DFT results

Formula & Space group & Method & Result \\
\hline
La$_{3}$Ni$_{2}$Ge$_{2}$ & Immm, #71 & Meep, on r2SCAN & wire-grid PER at 365 nm 23.5 dB; transmittance of the wire-grid polariser at a wavelength of 365 nm 65 % \\
chalcopyrite CdSiAs$_{2}$ & I$\bar{4}$2d, #122 & Boltzmann equation in the hybrid HSE06 & relative weight of the Wigner coherence term in κ$_{lat}$ at 300 K (BTE with the HSE06 hybrid functional) 1.00 %; anisotropy factor κ$_{lat}$(max)/κ$_{lat}$(min) at T = 300 K from the BTE with the HSE06 hybrid functional 1.11; lowest directional lattice thermal conductivity at 300 K from the Boltzmann transport equation with HSE06 7.84 W/(m·K); average phonon linewidth-to-frequency ratio at 300 K from the Boltzmann transport equation with HSE06 0.90 %; Tr(κ$_{ph}$)/3 at 300 K at the HSE06 level 8.4 W/(m·K) \\